First-principles data

formula, symmetry, case, theory, remark, result
RhAl (rhodium aluminide), "Pm-3m, no. 221", "in shear on (110) along [1-11], other stresses relaxed", RPBE, -, true shear stress (at 1.4% shear strain) 1.23 GPa; true shear stress (at 3.5% shear strain) 2.67 GPa; true shear stress (at 7% shear strain) 4.30 GPa; true shear stress (at 10.5% shear strain) 6.23 GPa; true shear stress (at 14% shear strain) 7.93 GPa; true shear stress (at 17.5% shear strain) 9.51 GPa
NbN, Fm-3m, "in shear on (110) along [001], other stresses relaxed", RPBE, "in r2SCAN the structure is unstable, or nearly so, even before it's strained", true shear stress (at 49% shear strain) 50.8 GPa
MoSi2, P6222, "C40 structure, in shear on (0001) along [01-10], other stresses relaxed", PBEsol, "treated as a metal, though r2SCAN gives it a small gap", true shear stress (at 21% shear strain) 25.1 GPa; true shear stress (at 24.5% shear strain) 24.2 GPa
CaO (quicklime), "Fm-3m, no. 225", "in shear on (110) along [1-10], other stresses relaxed", PBEsol, -, true shear stress (at 1.4% shear strain) 1.18 GPa; true shear stress (at 3.5% shear strain) 2.92 GPa; true shear stress (at 7% shear strain) 5.61 GPa; true shear stress (at 10.5% shear strain) 7.91 GPa
KTaO3 (KTO), "Pm-3m, no. 221", "cubic perovskite structure, in shear on (110) along [1-10], other stresses relaxed", r2SCAN, past the first instability in r2SCAN, true shear stress (at 1.4% shear strain) 2.68 GPa; true shear stress (at 3.5% shear strain) 6.64 GPa; true shear stress (at 7% shear strain) 13.0 GPa; true shear stress (at 10.5% shear strain) 18.6 GPa; true shear stress (at 14% shear strain) 23.4 GPa; true shear stress (at 17.5% shear strain) 27.1 GPa
Si2N2O (disilicon dinitride oxide), "Cmc21, no. 36", "sinoite structure, axes c < b < a, in shear on (001) along [110], other stresses relaxed", RPBE, -, true shear stress (at 35% shear strain) 17.6 GPa
PtCoO2, R-3m, "delafossite structure, in shear on (0001) along [0-110], other stresses relaxed", PBEsol, -, true shear stress (at 21% shear strain) 19.2 GPa; true shear stress (at 24.5% shear strain) 22.9 GPa; true shear stress (at 28% shear strain) 26.6 GPa; true shear stress (at 31.5% shear strain) 29.9 GPa; true shear stress (at 35% shear strain) 32.0 GPa; true shear stress (at 36.8% shear strain) 31.7 GPa
Co (cobalt), "P63/mmc, no. 194", "in shear on (11-22) along [-1-123], other stresses relaxed", r2SCAN, -, true shear stress (at 1.4% shear strain) 1.44 GPa; true shear stress (at 3.5% shear strain) 3.67 GPa; true shear stress (at 7% shear strain) 6.45 GPa; true shear stress (at 8.8% shear strain) 7.10 GPa; true shear stress (at 10.5% shear strain) 6.88 GPa; true shear stress (at 14% shear strain) 5.94 GPa
NbAl3 (niobium trialuminide), "I4/mmm, no. 139", "D022 structure, in shear on (001) along [110], other stresses relaxed", r2SCAN, past the first instability in r2SCAN, true shear stress (at 21% shear strain) 18.3 GPa; true shear stress (at 24.5% shear strain) 18.8 GPa; true shear stress (at 28% shear strain) 18.4 GPa
WC (tungsten carbide), "P-6m2, no. 187", "WC-type structure, in shear on (10-10) along [0001], other stresses relaxed", PBEsol, -, true shear stress (at 15.2% shear strain) 34.9 GPa; true shear stress (at 17.5% shear strain) 33.7 GPa
Al3Sc, Pm-3m, "L12 structure, under a constant hydrostatic pressure of 8 GPa, in shear on (111) along [11-2], other stresses relaxed, stress and strain counted from the hydrostatic state", PBEsol, -, true shear stress (at 1.4% shear strain) 1.32 GPa; true shear stress (at 3.5% shear strain) 3.17 GPa; true shear stress (at 7% shear strain) 5.75 GPa; true shear stress (at 10.5% shear strain) 7.50 GPa; true shear stress (at 14% shear strain) 8.29 GPa; true shear stress (at 17.5% shear strain) 8.48 GPa